PBE0 predicts that CdMnTe2 (space group R3m) (remark: not the ground state) has a net spin moment of 1.25 μB per atom.

r2SCAN gives Cd$_2$MnO$_4$ (space group #142) a net spin moment of 0.43 μB per atom.

HSE06 gives LiV2O5 (space group Pmmn) a net spin moment of 0.12 μB per atom.

PBE gives NbFeCoSi (space group F-43m) (-1.5% uniaxial strain along [110]) a net spin moment of 0.49 μB per atom.

LDA predicts that MnB$_2$ (space group #191) (+4.5% shear strain between [11-20] and [0001]) (remark: not the ground state) has a net spin moment of 0.59 μB per atom. Experiment gives unstrained MnB2 (AlB2 type, P6/mmm) a saturation moment per atom of 0.0633 μB.

PBE gives Ba$_2$VRuO$_6$ (space group #123) (remark: doubtful) a net spin moment of 0.15 μB per atom.

r2SCAN predicts that TlInV4O9 (space group C2/m) has a net spin moment of 0.27 μB per atom.

HSE06 gives TiV$_2$NbO$_8$ (space group #65) (+2.4% biaxial strain in the (100) plane, other dimensions held) a net spin moment of 0.25 μB per atom.